DFT results

CdZn7Ni8O16 (R-3m) by r2SCAN+U => largest local moment 1.69 μ_B, saturation magnetisation μ_0M_s 0.00 T, energy by which FM order is favored over the best competing order -6 meV per magnetic atom
MnAu3(IO3)6 (P-1) by DFT (r2SCAN) => heat of formation -0.30 eV per atom
Nb₃Be₂B₂ (Immm, orthorhombic) by DFT (r2SCAN) => cell volume per atom 11.4 Å3/atom
Th₂ZnGa₃ (Fmmm, orthorhombic) by DFT (r2SCAN) => rigidity modulus 71 GPa, Young's modulus 172 GPa
Er₅Ge₃N(10-11) surface (P6₃/mcm, hexagonal) by DFT (r2SCAN) => specific surface energy 1.40 J/m²
MnP-type platinum monosilicide by DFT (r2SCAN) => crystal density 12.29 g cm⁻³, E_hull (compound itself excluded from the hull) -33 meV/atom, E_coh 5.85 eV per atom, total density of states (TDOS) at E_F 0.22 per eV per atom; vs experiment: density = 12.47 g/cm³ (orthorhombic)
Ba₂Sc₂O₅ (Ima2, orthorhombic) by DD-RSH-CAM with spin-orbit coupling => calculated electronic band gap 5.44 eV
LaAl₂Si₂(10-13) surface (P-3m1, trigonal) by DFT (r2SCAN) => specific surface energy 0.90 J/m²
Mg₇Ni₁₆SnO₃₂ (I-42m, tetragonal) by r2SCAN+U => calculated electronic band gap 0.00 eV
Ni3Te2 (P21/m) by r2SCAN+rVV10 => crystal density 8.44 g cm⁻³, E_hull (compound itself excluded from the hull) 9 meV/atom, E_coh 4.11 eV per atom, total density of states (TDOS) at E_F 0.77 per eV per atom
Ag₂(NO₃)I (P2₁2₁2₁, orthorhombic) by DFT (r2SCAN) => crystal density 5.52 g cm⁻³, E_hull (compound itself excluded from the hull) -3 meV/atom, E_coh 3.21 eV per atom
Th2Mo2C3 (C2/m), neutral C vacancy, C-rich by DFT (r2SCAN) => formation enthalpy 1.92 eV
anhydrite (anhydrous calcium sulfate), (001) slab by r2SCAN+rVV10 => specific surface energy 0.55 J/m²
BaPdGe(110) surface (P2₁3, cubic) by DFT (r2SCAN) => r2SCAN E_ads(H₂, molecular) -0.08 eV
BaLa₂O₄ (Fd-3m, cubic) by DFT (r2SCAN) => cell volume per atom 20.6 Å3/atom
TlHoS₂ (R-3m, rhombohedral) by derived from a search for surface states (r2SCAN+rVV10) (remark: 4f levels left out) => surface band gap as a percentage of the bulk gap at the semi-local level 100 %